Relaxed structures from a DFT study of atomic Cl adsorbed on Si-terminated CoSi2(111) precovered with 3.4 (EtCp) per nm²

They can include metastable forms and reference structures, such as a clean host or a free molecule. Learned potentials proposed many of the starting structures, and made any amorphous part.

A slab (C35Co48H45Si96), relaxed in rev-vdW-DF2 with the first 72 atoms held:
224
Lattice="13.1029 0 0 -6.5515 11.3475 0 0 0 30" pbc="T T F"
Si 4.368 0 6
Si 10.919 0 6
Si 1.092 1.891 6
Si 7.643 1.891 6
Si -2.184 3.783 6
Si 4.368 3.783 6
Si 1.092 5.674 6
Si 7.643 5.674 6
Si -2.184 7.565 6
Si 4.368 7.565 6
Si -5.46 9.456 6
Si 1.092 9.456 6
Co 2.184 0 6.772
Co 8.735 0 6.772
Co -1.092 1.891 6.772
Co 5.46 1.891 6.772
Co 2.184 3.783 6.772
Co 8.735 3.783 6.772
Co -1.092 5.674 6.772
Co 5.459 5.674 6.772
Co -4.368 7.565 6.772
Co 2.184 7.565 6.772
Co -1.092 9.456 6.772
Co 5.459 9.456 6.772
Si 0 0 7.544
Si 6.551 0 7.544
Si 3.276 1.891 7.544
Si 9.827 1.891 7.544
Si 0 3.783 7.544
Si 6.551 3.783 7.544
Si -3.276 5.674 7.544
Si 3.276 5.674 7.544
Si 0 7.565 7.544
Si 6.551 7.565 7.544
Si -3.276 9.456 7.544
Si 3.276 9.456 7.544
Si 2.184 0 9.088
Si 8.735 0 9.088
Si -1.092 1.891 9.088
Si 5.46 1.891 9.088
Si 2.184 3.783 9.088
Si 8.735 3.783 9.088
Si -1.092 5.674 9.088
Si 5.459 5.674 9.088
Si -4.368 7.565 9.088
Si 2.184 7.565 9.088
Si -1.092 9.456 9.088
Si 5.459 9.456 9.088
Co 0 0 9.861
Co 6.551 0 9.861
Co 3.276 1.891 9.861
Co 9.827 1.891 9.861
Co 0 3.783 9.861
Co 6.551 3.783 9.861
Co -3.276 5.674 9.861
Co 3.276 5.674 9.861
Co 0 7.565 9.861
Co 6.551 7.565 9.861
Co -3.276 9.456 9.861
Co 3.276 9.456 9.861
Si 4.368 0 10.633
Si 10.919 0 10.633
Si 1.092 1.891 10.633
Si 7.643 1.891 10.633
Si -2.184 3.783 10.633
Si 4.368 3.783 10.633
Si 1.092 5.674 10.633
Si 7.643 5.674 10.633
Si -2.184 7.565 10.633
Si 4.368 7.565 10.633
Si -5.46 9.456 10.633
Si 1.092 9.456 10.633
Si 13.094 0.01 12.171
Si 3.242 1.905 12.187
Si 9.798 1.885 12.182
Si 0.007 3.793 12.178
Si 6.538 3.78 12.167
Si -3.248 5.665 12.169
Si 3.29 5.654 12.171
Si 0.001 7.564 12.174
Si 6.571 7.568 12.176
Si -3.263 9.466 12.175
Si 3.291 9.476 12.185
Si -0.013 11.346 12.177
Co -2.163 3.747 12.947
Co 1.107 5.675 12.945
Co 7.663 5.665 12.914
Co 4.385 7.568 12.918
Co -5.46 9.472 12.934
Co 1.097 9.462 12.925
Co 4.368 0.037 12.951
Co 10.924 0.028 12.979
Co 1.05 1.903 12.974
Co 7.594 1.886 12.967
Co 4.369 3.757 12.996
Co -2.173 7.563 12.967
Si 8.739 3.776 13.63
Si 5.478 5.673 13.642
Si 2.199 7.569 13.64
Si 2.177 0.009 13.671
Si 8.726 0.004 13.676
Si 2.177 3.783 13.71
Si -1.086 5.671 13.682
Si -4.355 7.573 13.683
Si -1.097 9.464 13.678
Si 5.467 9.464 13.685
Si 5.441 1.896 13.807
Si 12.005 1.885 13.806
Si 7.704 5.686 15.207
Si 4.36 7.543 15.229
Si 1.067 9.43 15.239
Si -5.426 9.456 15.239
Si 4.387 0.032 15.261
Si 10.957 0.005 15.299
Si 1.035 1.878 15.289
Si 7.569 1.923 15.271
Si -2.129 3.764 15.251
Si 4.405 3.776 15.343
Si 1.113 5.71 15.282
Si -2.208 7.569 15.351
Co 8.787 3.8 15.889
Co 5.525 5.671 15.896
Co 2.193 7.587 15.899
Co -4.343 11.337 15.949
Co 8.711 0.005 15.955
Co 2.187 3.8 15.994
Co -1.088 5.657 15.953
Co 8.704 7.571 15.984
Co 5.474 9.443 15.974
Co -1.111 9.479 15.952
Co 5.451 1.904 16.297
Co 12.001 1.877 16.304
Si 9.72 1.904 16.503
Si 3.158 1.884 16.6
Si 0.028 3.847 16.635
Si 6.546 7.557 16.576
Si 3.275 9.469 16.587
Si 0.002 11.285 16.62
Si 6.661 3.888 16.745
Si 3.358 5.702 16.726
Si -3.241 5.657 16.78
Si 0.005 7.561 16.757
Si -3.253 9.482 16.828
Si -6.471 11.237 16.788
C 8.181 7.537 18.008
C 11.785 1.19 18.263
C 5.425 2.54 18.272
C 5.869 1.154 18.434
H 10.758 0.867 18.465
C -0.871 2.552 18.487
C 8.976 6.306 18.473
C -4.14 8.759 18.51
H 4.42 2.86 18.562
C 3.317 6.113 18.646
H 7.21 7.511 18.571
C 12.897 0.285 18.715
H 5.137 0.387 18.715
H -1.589 3.36 18.652
C 6.563 3.432 18.68
H 8.329 5.46 18.748
H 2.314 6.57 18.684
C -0.144 7.648 18.711
H -1.225 7.885 18.696
H 4.527 8.034 18.812
H -4.792 9.595 18.802
H 0.73 9.726 18.97
C 7.184 1.232 19.088
C 0.387 2.471 19.229
C 7.586 2.529 19.231
H 9.411 3.63 19.198
H 6.307 4.343 19.234
C 4.351 7.029 19.194
H 6.065 10.71 19.236
H 2.666 0.226 19.312
H 7.777 0.368 19.389
C 0.772 1.168 19.375
H 2.74 4.067 19.407
H -0.368 5.487 19.386
C 0.659 8.711 19.357
C 3.392 4.928 19.525
H 0.921 3.344 19.601
C 0.093 6.458 19.562
C -3.304 6.846 19.577
C -3.314 8.205 19.623
C 8.854 2.971 19.889
C 1.967 0.62 20.078
H 9.494 2.091 20.067
H 6.443 8.825 20.05
H -1.792 9.624 20.12
H -2.719 6.211 20.245
C 4.958 6.441 20.272
H 3.204 2.381 20.448
C 4.355 5.125 20.465
C 1.289 8.214 20.463
C 0.914 6.809 20.593
C -2.619 9.082 20.621
H -4.92 11.084 20.65
H 3.134 9.221 20.816
H 7.01 6.5 20.882
H -3.326 9.866 20.938
C 2.711 1.575 21.005
H 8.005 4.604 21.079
C 6.05 6.986 21.148
C 6.239 8.499 21.081
C 8.619 3.702 21.218
H 4.644 4.424 21.253
H 1.266 6.142 21.38
C 2.212 8.979 21.375
H 5.341 9.031 21.428
H 3.495 1.037 21.559
H -1.342 7.601 21.595
H 1.748 9.95 21.624
H 2.03 2.035 21.738
H 9.574 4.014 21.666
H 7.092 8.815 21.701
H 8.1 3.048 21.935
C -2.087 8.362 21.858
H 5.855 6.681 22.192
H 3.118 7.307 22.439
H -2.907 7.87 22.405
H -1.605 9.079 22.54
C 2.586 8.244 22.662
H 1.692 7.992 23.253
H 3.242 8.862 23.292
